delafossite LaCuO2 (R-3m), Se_Cu, substituted fraction x = 1/8
functional: GGA-PBEsol
remark: doubtful: the result may have an error that comes from the set-up or the analysis
largest atomic spin magnetic moment: 0.230 μB

Al4 In1 La5 (P4/mmm), Vac_La^0 (site 3 of 3), 40-site supercell
functional: HSE
N(E) within ~0.4 eV of EF: 0.455 states/eV per atom

WMo2S5Te (P3m1), As substituting for Te, 1 in 7
functional: DFT-LDA
remark: doubtful
total spin moment ms of the cell: 0.276 μB
largest atomic spin magnetic moment: 0.018 μB

AsSe2, sheet
functional: HSE
E_vac − E_VBM: 5.4 eV

TiMo2AlC2 (P63/mmc)
functional: GGA-PBEsol
B0: 235 GPa

stannite-type Cu2ZnSiTe4, Zr_Zn, substituted fraction x = 1/5
functional: GGA-PBEsol
remark: doubtful
total spin moment ms of the cell: 0.493 μB
largest atomic spin magnetic moment: 0.209 μB

Al1 In1 Se2 (001) surface (C2/c), film thickness 9.8 Å
functional: DFT-LDA
remark: doubtful: it includes the strain energy of another functional's geometry
surface energy σ: 0.5 J m-2

Co1 Fe4 Ga2 (R-3m)
functional: GGA-PBEsol
elastic stiffness c13: 89.30 GPa
elastic stiffness c33: 343.6 GPa
elastic stiffness c44: 76.30 GPa
largest atomic spin magnetic moment: 2.193 μB
ν (Hill average): 0.286
polycrystalline longitudinal elastic wave velocity vl: 5.651 km s⁻¹

Cr1 N4 Ti2 Zr1 (P4/mmm), Vac_N^0 (next to 4 Ti and 2 Zr), 32-site supercell
functional: r²SCAN
avg. 1NN radial relaxation around the defect (+ outward, − inward): 0.085 angstrom
max. displacement of host atoms: 0.119 angstrom

TiRh8 (I4/mmm)
functional: GGA-PBEsol
volume per atom: 14 Å³/atom

Mo3 S3 Se2 Te1 (P1)
functional: GFN1-xTB (tight binding)
remark: doubtful: it relaxed to a cell whose proportions differ from the given one's by over 8%
theoretical largest energy gap near the Fermi level: 1.104 eV
theoretical HOMO-LUMO energy gap ΔEHL: 1.104 eV

C5 Si2 Ti1 W2 (R3m), Ge_C (site 3 of 5), substituted fraction x = 1/20
functional: GGA-PBEsol
N(E) within ~0.4 eV of EF: 0.398 states/eV per atom